Within r²SCAN, Nb (Im-3m) (tensile loading in the [111] direction, uniaxial stress state) is found to have an interatomic distance for the most elongated Nb–Nb neighbor pair under 22.5% tensile strain of 3.504 Å, an interatomic distance for the most elongated Nb–Nb neighbor pair under 25% tensile strain of 3.576 Å and an interatomic distance for the most elongated Nb–Nb neighbor pair under 27.5% tensile strain of 3.648 Å.